Computed values

Q: What does r²SCAN+rVV10 give for one Ne atom on free-standing monolayer 1H-MoS2 with a vacancy of one Mo and three of its S neighbours (cut from the upper face) (in its physisorption well on the way out below) (remark: the defect has reconstructed, with an atom moved to another site)?
A: The z coordinate above the sheet's mid-plane is -3.36 angstrom, the in-plane radial distance r from the defect center is 1.76 angstrom, the QTAIM charge of Ne is -0.02 e, the nearest-neighbour Ne(guest)–Mo(sheet) separation is 3.76 angstrom, the nearest-neighbour Ne(guest)–S(sheet) separation is 3.54 angstrom and the max. atomic displacement (sheet) is 0.01 angstrom.

Q: What does r²SCAN+rVV10 give for a single Li atom on free-standing 1L 1H-MoS2 with one S vacancy in the upper face at ε = +6% (biaxial tension) (adsorption from the upper side, relaxed) (remark: this method missed its lab check)?
A: The signed height from the midplane of the layer, positive above is 2.45 angstrom.

Q: What does r²SCAN+rVV10 give for one Pb atom on a substrate-free 1T-HfSe2 single layer with an isolated Se vacancy in the upper atomic plane of Se (adsorption geometry, approach from the underside) (remark: this method missed its lab check)?
A: The signed height from the midplane of the layer, positive above is -3.22 angstrom.

Task: estimate the r²SCAN+rVV10 result for atomic sulfur (one atom) on freestanding 1L 1H-WSe2 with one vacancy in the top Se sublayer (final site for approach from below).
Answer: z coordinate above the sheet's mid-plane -3.77 angstrom, QTAIM charge of S -0.42 e, μ_S (PAW sphere) 0.00 μ_B, nearest-neighbour S(guest)–Se(sheet) separation 2.09 angstrom, max. atomic displacement (sheet) 0.15 angstrom and M_tot (spin) 0.00 μ_B